Task: estimate the r2SCAN, averaged at 300 K, over all directions result for the magnesium zinc oxide MgZn₇O₈ (space group P3m1, No. 156).
Answer: average effective mass of holes 2.05 m0